Calculated properties

Formula, Case, Functional, Remark, "Core-level F 1s binding energy (from the vacuum level of the adsorbate-free surface, calibrated to one measured line) [eV]"
clean (-111) face of HfO2 in the monoclinic phase, "F atom (bonded to 2 Hf of the surface) of reacted F2 (split into 2 × F (on Hf)), areal coverage of 0.76 per square nanometer", r²SCAN ΔSCF on r²SCAN+rVV10 geometries, "its lab check passed, but had no case like this; other products may be lower", 689.88